PBEsol+DMFT predicts that trigonal Mo₃S₂Se₄ (#164) has a largest lasting moment of a d shell in the paramagnet of 0.146 μB, a largest instantaneous moment of a d shell of 1.790 μB and a mass enhancement of the quasiparticles of 1.112.
DFT (PBEsol) gives rhombohedral Cs₄BeAs₂ (#166) a volume of 41.4 Å³ per atom.
MACE-MPA-0 (machine-learned potential) gives tetragonal SrNiAlGe₂ (#107) a bulk modulus of 70 GPa.
DFT-LDA predicts that NiAs-type NbS (+3% biaxial strain parallel to (101̄0), zero out-of-plane strain) (remark: without LO-TO splitting) has a highest zone-center phonon of 355 cm⁻¹.
MS1 predicts that tetragonal Cs₂TiBr₄Cl₂ (#139) has a formation energy of -1.80 eV per atom.
optB88-vdW predicts that tetragonal Rb₂NbSeCl₅ (#107) (at p = 4 GPa) has a volume of 24.7 Å³ per atom.
DFT (PBEsol) gives tetragonal GeO₂ (#141) a lowest optical phonon at the zone centre (negative if imaginary) of 192.1 cm⁻¹.
DFT (r2SCAN) predicts that tetragonal Y₄Au₃Li (#123) (+2.4% equibiaxial strain in (001)) has a lattice constant a of 3.716 Å, a lattice constant c of 14.14 Å, a density of 8.108 g/cm³, a mean distance to the nearest neighbour of 3.103 Å, a shortest distance from Li to its first shell of neighbours of 3.273 Å and a longest distance from Li to its first shell of neighbours of 3.716 Å.
vdW-DF gives rhombohedral InGa₂AlSb₄ (#160) a volume of 33.8 Å³ per atom.
DFT (PBEsol) gives tetragonal Y₂VBiO₈ (#119) a bulk modulus of 126 GPa.
Hartree-Fock gives tetragonal Ti₂Pt₂GeSi (#115) (+2.4% equibiaxial strain in (001)) a computed smallest direct gap of 5.618 eV.
hybrid DFT (HSE06) predicts that c-BAs has a computed smallest direct gap of 4.117 eV. Experimentally, it has a smallest direct gap of 4.12 eV (298 K, ellipsometry).
vdW-DF2 predicts that rhombohedral GaIn₄As₃Bi₂ (#160) (with the lattice vectors of GaIn₄As₃Sb₂) has a computed band gap of 0.00 eV.
SG4 gives tetragonal Ti₂Rh (#139) (-3.6% equibiaxial strain in (001)) a volume of 14.4 Å³ per atom.
PET-OMat-S (machine-learned potential) gives SrPbSe2 (R-3m) a shear modulus (Hill average) of 25.48 GPa, a Young's modulus (Hill average) of 63.84 GPa, an elastic constant C11 of 73.52 GPa, an elastic constant C12 of 22.44 GPa, an elastic constant C13 of 31.94 GPa and an elastic constant C33 of 68.10 GPa.
PBEsol+SOC predicts that tetragonal Pd₈B₃C (#89) has a density of states within about 0.4 eV of the Fermi level of 0.391 states/eV per atom.
SCAN predicts that ε-Ti₂N has a density of states within about 0.2 eV of the Fermi level of 0.461 states/eV per atom.
GW (G₀W₀@HSE06) gives KHg2InSe4 (I222) a computed smallest direct gap of 2.969 eV.
r2SCAN+rVV10 predicts that WTa2S5Te (P3m1) has a formation energy of -0.96 eV per atom.
MS1 predicts that monoclinic Ta₂HfSnSe₈ (#12) (remark: doubtful: it includes the strain energy of another functional's geometry) has a formation energy of -0.74 eV per atom.
DFT (r2SCAN) gives tetragonal Zr₂InMg (#123) a resistivity times mean free path, ρλ (in the basal plane) of 10.19 10⁻¹⁶ Ω m² and a resistivity times mean free path, ρλ (along c) of 26.09 10⁻¹⁶ Ω m².
DFT-LDA gives Cs3BS2O (Pm) (remark: doubtful: the cell and its end members may not have kept one structure) an energy of mixing from Cs3BO3 and Cs3BS3 in the P63/m structure of 10.33 meV/atom.
DFT (PBEsol) predicts that orthorhombic Sc₂PdCuAl₄ (#38) has a volume of 16.5 Å³ per atom.
r2SCAN+rVV10 predicts that tetragonal AgCuCdGeSe₄ (#82) has a volume of 24.3 Å³ per atom.